Cu2Cl3 in R-3c, no. 167 by PBEsol → E_form -0.55 eV atom⁻¹
SnPbSe2 in P4/mmm by PET-OMat-S (machine-learned potential) → E_form -0.50 eV atom⁻¹
WTiSSe3 in P3m1 by MACE-MPA-0 (machine-learned potential) (remark: doubtful: it includes the strain energy of another functional's geometry) → E_form -0.78 eV atom⁻¹
W2MoO9 in Cmmm by PBEsol → E_form -2.10 eV atom⁻¹